Compound; Case; Theory; Remark; Arrhenius-form activation energy for release of the gaseous product from the surface at 250 °C [eV]; log10 of the rate coefficient for desorption of the gaseous product in s⁻¹ at 250 °C
amorphous SiO2 with 4.1 OH per nm²; reaction O-H* + MoO2Br2 → O-MoO2Br* + HBr, 1.45 nm² cell, gas at 10 Pa; transition-state theory on rev-vdW-DF2//r²SCAN+rVV10; "not checked against measurements; one patch of a glass that a learned potential made; the slab has a lower form"; 0.26; 12.4
β-Si3N4(0001) with 6.0 OH and 6.0 NH per nm²; reaction O-H* + Hf(MeCp)2Me(OMe) → O-Hf(MeCp)2(OMe)* + CH4 (Hf(MeCp)2Me(OMe) = methoxo(methyl)bis(methylcyclopentadienyl)hafnium), 1.50 nm² cell, gas at 10 Pa; transition-state theory on ωB97M-V//r²SCAN+rVV10; "not checked against measurements; the slab has a lower form; with estimated vibrations"; 0.15; 11.1